scission of surface-bound CHC(O)O into surface-bound CO2 and CH on Ir(111) by rev-vdW-DF2 → r‡(C–C), breaking bond 1.86 angstrom, rigid-slab imaginary frequency at the first-order saddle point, given as a positive number 477 cm^-1, net charge on the adsorbate at the saddle point (Bader partitioning) -0.68 e, ZPVE correction to the forward barrier height -0.09 eV
ring cleavage of surface-bound cyclo[CCCHCHCHCH] to give the open-chain species CCHCHCHCHC* on Mo(110) by rev-vdW-DF2 → r‡(C–C), breaking bond 1.96 angstrom, rigid-slab imaginary frequency at the first-order saddle point, given as a positive number 344 cm^-1, net charge on the adsorbate at the saddle point (Bader partitioning) -1.68 e, ZPVE correction to the forward barrier height -0.11 eV
the reaction cyclo[C(C)CCHCHCH]* → CCHCHCHCC* on Ru(0001) by rev-vdW-DF2 → r‡(C–C), breaking bond 1.97 angstrom, rigid-slab imaginary frequency at the first-order saddle point, given as a positive number 356 cm^-1, net charge on the adsorbate at the saddle point (Bader partitioning) -0.94 e, ZPVE correction to the forward barrier height -0.06 eV
CHCHCHCCCH(ads) → CHCHCHCC(ads) + CH(ads) on hexagonal MoSi2(10-11) (Si termination) by rev-vdW-DF2 → r‡(C–C), breaking bond 2.92 angstrom, rigid-slab imaginary frequency at the first-order saddle point, given as a positive number 213 cm^-1, net charge on the adsorbate at the saddle point (Bader partitioning) -4.02 e, ZPVE correction to the forward barrier height -0.07 eV
C2H4(ads) → 2 CH2(ads) on W(110) by rev-vdW-DF2 → r‡(C–C), breaking bond 2.13 angstrom, rigid-slab imaginary frequency at the first-order saddle point, given as a positive number 449 cm^-1, net charge on the adsorbate at the saddle point (Bader partitioning) -1.12 e, ZPVE correction to the forward barrier height -0.09 eV
scission of surface-bound CC(O)CHCO into surface-bound CHC(C)O and CO on Rh(211) by rev-vdW-DF2 → r‡(C–C), breaking bond 1.73 angstrom, rigid-slab imaginary frequency at the first-order saddle point, given as a positive number 368 cm^-1, net charge on the adsorbate at the saddle point (Bader partitioning) -0.69 e, ZPVE correction to the forward barrier height -0.08 eV
CH3C(CH)CH* → CH3CCH* + CH* on Si-terminated Mo3Si(110) by rev-vdW-DF2 → r‡(C–C), breaking bond 1.92 angstrom, rigid-slab imaginary frequency at the first-order saddle point, given as a positive number 348 cm^-1, net charge on the adsorbate at the saddle point (Bader partitioning) -2.10 e, ZPVE correction to the forward barrier height -0.09 eV
reaction CH2CH* → CH2* + CH* on Si/Ti-terminated C54-TiSi2(131) (axes a < b < c) by rev-vdW-DF2 → r‡(C–C), breaking bond 2.02 angstrom, rigid-slab imaginary frequency at the first-order saddle point, given as a positive number 427 cm^-1, net charge on the adsorbate at the saddle point (Bader partitioning) -2.00 e, ZPVE correction to the forward barrier height -0.07 eV
reaction chain-C6* → 2 CCC* on Si-terminated MnP-type RhSi(011) (axes b < a < c), chain-C6: a chain of bare carbon atoms by rev-vdW-DF2 → r‡(C–C), breaking bond 2.10 angstrom, rigid-slab imaginary frequency at the first-order saddle point, given as a positive number 377 cm^-1, net charge on the adsorbate at the saddle point (Bader partitioning) -3.35 e, ZPVE correction to the forward barrier height -0.10 eV
the reaction CH3C(C)O* → CH3CO* + C* on Co(0001) by rev-vdW-DF2 → r‡(C–C), breaking bond 1.98 angstrom, rigid-slab imaginary frequency at the first-order saddle point, given as a positive number 298 cm^-1, net charge on the adsorbate at the saddle point (Bader partitioning) -0.88 e, ZPVE correction to the forward barrier height -0.05 eV
CHCHCHC* → CHCHC* + CH* on Al-terminated RuAl(100) by rev-vdW-DF2 → r‡(C–C), breaking bond 2.47 angstrom, rigid-slab imaginary frequency at the first-order saddle point, given as a positive number 222 cm^-1, net charge on the adsorbate at the saddle point (Bader partitioning) -3.71 e, ZPVE correction to the forward barrier height -0.13 eV
the reaction CHCHCCHC* → CHCCHC* + CH* on Ni(111) by rev-vdW-DF2 (remark: the barrier may be too low, as DFT didn't follow the whole path) → r‡(C–C), breaking bond 2.02 angstrom, rigid-slab imaginary frequency at the first-order saddle point, given as a positive number 178 cm^-1, net charge on the adsorbate at the saddle point (Bader partitioning) -1.17 e, ZPVE correction to the forward barrier height -0.08 eV
the reaction CHCCH* → CHC* + CH* on Cu(111) by rev-vdW-DF2 → r‡(C–C), breaking bond 2.10 angstrom, rigid-slab imaginary frequency at the first-order saddle point, given as a positive number 352 cm^-1, net charge on the adsorbate at the saddle point (Bader partitioning) -0.93 e, ZPVE correction to the forward barrier height -0.08 eV
breakdown of CH3CH already adsorbed on Co/Si-terminated CoSi(100) into CH3* and CH* by rev-vdW-DF2 → r‡(C–C), breaking bond 2.03 angstrom, rigid-slab imaginary frequency at the first-order saddle point, given as a positive number 511 cm^-1, net charge on the adsorbate at the saddle point (Bader partitioning) -1.21 e, ZPVE correction to the forward barrier height -0.06 eV
CHCN* → CH* + CN* on Si-terminated NiSi2(111) by rev-vdW-DF2 → r‡(C–C), breaking bond 2.08 angstrom, rigid-slab imaginary frequency at the first-order saddle point, given as a positive number 437 cm^-1, net charge on the adsorbate at the saddle point (Bader partitioning) -1.95 e, ZPVE correction to the forward barrier height -0.07 eV
reaction (Cp)* → CHCHCHCHCH* on Ni/Si-terminated NiSi(010) (axes b < a < c) by rev-vdW-DF2 (remark: the barrier may be too low, as DFT didn't follow the whole path) → r‡(C–C), breaking bond 2.10 angstrom, rigid-slab imaginary frequency at the first-order saddle point, given as a positive number 254 cm^-1, net charge on the adsorbate at the saddle point (Bader partitioning) -1.98 e, ZPVE correction to the forward barrier height -0.07 eV